DFT results

| crystal | system | theory | remark | C-O distance in the transition state (breaking bond) [Å] | magnitude of the transition state's imaginary frequency (rigid slab) [cm-1] | net Bader charge on the adsorbate in the transition state [e] | zero-point correction to the forward barrier [eV] |
|---|---|---|---|---|---|---|---|
| the reaction CH3OH* → CH3* + OH* on Mo(110) precovered with 2.9 (CH3)3CN per nm² | 1.75 nm² cell | rev-vdW-DF2 | a structure isn't fully relaxed; a lower path, on which other bonds change too, may exist | 2.22 | 258 | -0.53 | -0.16 |
| the reaction HCOOH* → HCO* + OH* on Rh(211) precovered with 1.7 hfac per nm² | 1.78 nm² cell, hfac: hexafluoroacetylacetonate | rev-vdW-DF2 | the layer has a lower arrangement that the search missed; the search may have missed a lower arrangement of the layer | 1.97 | 291 | -0.47 | -0.10 |
| the reaction CH3OH* → CH3* + OH* on Ir(111) precovered with 7.8 Cl per nm² | 1.03 nm² cell | rev-vdW-DF2 | the search may have missed a lower arrangement of the layer; a lower path, on which other bonds change too, may exist | 2.08 | 540 | -0.05 | -0.12 |
| the reaction HCO* → CH* + O* on Si/Ti-terminated C54-TiSi2(131) (axes a < b < c) | - | rev-vdW-DF2 | - | 1.85 | 483 | -2.15 | -0.06 |
| bond scission in CH₃OH* to give CH₃* and OH* on Ru(0001) with a pre-existing CH₂CHCH₂ adlayer of density 2.9 nm⁻² | slab area 1.02 × 10⁻¹⁴ cm² per cell | rev-vdW-DF2 | the program warned about an electronic state; a lower path, on which other bonds change too, may exist | 2.10 | 445 | -0.39 | -0.14 |